substitutional Sb on the As site at the Pd(001)/GaAs(001) interface, 1.56 × 10¹⁴ atoms per square centimeter by r2SCAN (remark: an idealized interface; this method failed its lab check on Si and Ge) → electron barrier 0.58 eV, hole barrier 0.38 eV
Sc/c-BN(001) interface by r2SCAN with HSE06 band edges (remark: this method failed its lab check) → electron barrier 3.05 eV, hole barrier 2.73 eV
tetragonal YSi$_2$(001)/Sr$_3$As$_4$(110) Schottky contact by r2SCAN+rVV10 with HSE06 band edges (remark: this method failed a lab check: a barrier's change between two metals on one substrate) → electron barrier 0.41 eV, hole barrier 0.72 eV
La$_{10}$Si$_8$O$_3$(10$\bar{1}$0)/Sr$_3$P$_2$O$_8$(0001) Schottky contact by r2SCAN+rVV10 with HSE06 band edges (remark: this method failed a lab check: a barrier's change between two metals on one substrate) → electron barrier 2.63 eV, hole barrier 4.91 eV
monolayer WSSe (S side down) on NbN(100) by r2SCAN+rVV10 with HSE06 band edges (remark: this method failed a lab check: a barrier's change between two contacts, against spectra) → electron barrier 0.43 eV, hole barrier 1.50 eV
YAs/ZnTe(110) interface by r2SCAN with HSE06 band edges (remark: this method failed a lab check: a barrier's change between two contacts on one III–V crystal; this method failed a lab check: a barrier's change between two nitrides or other such compounds on Si or Ge) → electron barrier 0.69 eV, hole barrier 1.27 eV
hexagonal NbN(10$\bar{1}$2)/Te(10$\bar{1}$0) Schottky contact by r2SCAN+rVV10 with HSE06 band edges (remark: this method failed a lab check: a barrier's change between two metals on one substrate) → electron barrier 0.10 eV, hole barrier 0.31 eV
VAu$_2$/6H-SiC(0001) interface by r2SCAN with HSE06 band edges (remark: this method failed its lab check) → electron barrier 1.39 eV, hole barrier 1.52 eV
La(111) on YF$_3$(001) by r2SCAN+rVV10 with HSE06 band edges → electron barrier 2.55 eV
Al/ZnO(10$\bar{1}$0) interface by r2SCAN with HSE06 band edges (remark: this method failed its lab check) → electron barrier -0.67 eV, hole barrier 3.17 eV; vs measured: Al on ZnO: Schottky barrier for electrons 0 eV (single crystal, nonpolar face, vacuum-cleaved)
amorphous Sr$_{0.6}$B$_{0.4}$O$_{0.73}$N$_{0.31}$ on a GaSb substrate by r2SCAN with hybrid band edges (remark: a learned potential made the glass; this method failed its lab check) → electron barrier 1.733 eV, hole barrier 2.643 eV
Rh(001) on NaCl(110) by r2SCAN+rVV10 with HSE06 band edges → electron barrier 2.64 eV
NbAl$_3$/4H-SiC(000$\bar{1}$) interface by r2SCAN with HSE06 band edges (remark: this method failed its lab check) → electron barrier 2.17 eV, hole barrier 0.97 eV
TiPt$_8$/SiGe(110) interface by r2SCAN with HSE06 band edges (remark: this method failed its lab check) → electron barrier 0.73 eV, hole barrier 0.31 eV
ScGa on 4H-SiC(0001) by r2SCAN with HSE06 band edges (remark: this method failed its lab check) → electron barrier 1.38 eV, hole barrier 1.76 eV
Pd$_2$Si/ZnTe(110) interface by r2SCAN with HSE06 band edges (remark: this method failed a lab check: a barrier's change between two contacts on one III–V crystal; this method failed a lab check: a barrier's change between two nitrides or other such compounds on Si or Ge) → electron barrier 1.17 eV, hole barrier 0.79 eV
CuAu$_3$(110)/rhombohedral BaTiO$_3$(11$\bar{2}$0) Schottky contact by r2SCAN+rVV10 with HSE06 band edges (remark: this method failed a lab check: a barrier's change between two metals on one substrate) → electron barrier 0.64 eV, hole barrier 3.03 eV
AuIn$_2$/6H-SiC(0001) interface by r2SCAN with HSE06 band edges (remark: this method failed its lab check) → electron barrier 1.15 eV, hole barrier 1.76 eV
Cmcm ZrSi(111) on R3c ZnSnO3(11-20) by r2SCAN+rVV10 with HSE06 band edges (remark: this method failed a lab check: a barrier's change between two metals on one substrate) → electron barrier -0.20 eV, hole barrier 3.35 eV
Zr$_3$Te(110)/cubic GaN(110) Schottky contact by r2SCAN+rVV10 with HSE06 band edges (remark: this method failed a lab check: a barrier's change between two metals on one substrate) → electron barrier 0.58 eV, hole barrier 2.42 eV
Ni(111) on PbF$_2$(111) by r2SCAN+rVV10 with HSE06 band edges → electron barrier 2.31 eV
Cr(110) on GaN(11$\bar{2}$0) by r2SCAN+rVV10 with HSE06 band edges → electron barrier 0.94 eV; vs measured: Cr on GaN: Schottky barrier for electrons 0.58 eV (chemically cleaned, air-exposed surface, C-V)
HfMo$_2$(110)/CuInS$_2$(110) Schottky contact by r2SCAN+rVV10 with HSE06 band edges (remark: this method failed a lab check: a barrier's change between two metals on one substrate) → electron barrier 0.17 eV, hole barrier 1.02 eV
Mg(0001) on MgF$_2$(101) by r2SCAN+rVV10 with HSE06 band edges → electron barrier 2.09 eV
VSi$_2$/InGaP$_2$(110) interface by r2SCAN with HSE06 band edges (remark: this method failed a lab check: a barrier's change between two contacts on one III–V crystal; this method failed a lab check: a barrier's change between two nitrides or other such compounds on Si or Ge) → electron barrier 0.72 eV, hole barrier 1.01 eV
AuSn(10$\bar{1}$1)/LaOBr(001) Schottky contact by r2SCAN+rVV10 with HSE06 band edges (remark: this method failed a lab check: a barrier's change between two metals on one substrate) → electron barrier 1.75 eV, hole barrier 3.28 eV
HfN(111)//GaN(0001) interface, Be on Ga site, 2.85 × 10¹⁴ atoms per square centimeter by HSE06 (remark: another sort of site lies lower; the cell has a built-in field; a lone dopant may differ; an idealized interface; the same calculation in r2SCAN failed its lab check on Si and Ge) → electron barrier 1.73 eV, hole barrier 1.47 eV
amorphous Ge$_x$Ti$_{1-x}$O$_2$ (x = 0.7) on a 4H-SiC substrate by r2SCAN with hybrid band edges (remark: a learned potential made the glass; this method failed a lab check: barrier for electrons) → electron barrier 0.649 eV
ZrSi/Si(110) interface, with segregated Ag by r2SCAN with HSE06 band edges (remark: this method failed its lab check) → electron barrier 0.40 eV, hole barrier 0.72 eV
NiSi(001)/GeAsSe(001) Schottky contact by r2SCAN+rVV10 with HSE06 band edges (remark: this method failed a lab check: a barrier's change between two metals on one substrate) → electron barrier 1.20 eV, hole barrier 1.08 eV
Hf/β-Ga$_2$O$_3$(100) interface by r2SCAN with HSE06 band edges (remark: this method failed its lab check) → electron barrier 0.43 eV, hole barrier 3.75 eV
GdSi/BeTe(110) interface by r2SCAN with HSE06 band edges (remark: this method failed a lab check: a barrier's change between two contacts on one III–V crystal; this method failed a lab check: a barrier's change between two nitrides or other such compounds on Si or Ge; 4f levels left out) → electron barrier 1.36 eV, hole barrier 1.05 eV